At the DFT (r2SCAN) level, the (101) face of Sc2Pt2SnTe (I-42d) shows a VBM depth below vacuum of 3.84 eV.
At the DFT (r2SCAN) level, Ba3CaPd3Si20 (Pm-3n) shows an E_form of -0.33 eV/atom.
At the DFT (r2SCAN) level, the (0001) face of scandium(III) selenide (R-3c) shows a VBM depth below vacuum of 6.81 eV.
At the r2SCAN, from the optical spectrum level, DyCu2P2 (P-3m1) shows a plasma frequency of the conduction electrons of 4.94 eV.
According to r2SCAN+rVV10, NaInSe2 (R-3m) has an E_form of -1.02 eV/atom.
According to DFT (r2SCAN), Mg4Hf3Zr9C3N13 (R3m) has a cell volume per atom of 11.8 Å^3/atom.
At the r2SCAN+rVV10 level, Ir3Ge2Te (P2_1/m) shows a ρ_calc of 13.08 g/cm3, an E_hull (compound itself excluded from the hull) of 143 meV atom⁻¹, an energy of cohesion of 5.73 eV/atom and a D(E_F) of 0.41 per eV per atom.
According to hybrid DFT (HSE06), Ba2PbTi4SnO12 (Pmm2) has a calculated energy band gap of 2.74 eV.